formula  space group  functional  result
Mg2IrH3  P4/mmm  r2SCAN  heat of formation -0.41 eV per atom
Ag2SrBr4  I422  r2SCAN+rVV10  low-frequency dielectric constant 9.6
Li2GeBr4  Pnma  r2SCAN+rVV10  heat of formation -1.21 eV per atom
ScGeS3  P-31m  r2SCAN+rVV10  density ρ 3.23 g/cm^3; formation energy ΔEcp relative to the most competing phases 56 meV atom⁻¹; cohesive energy 4.73 eV per atom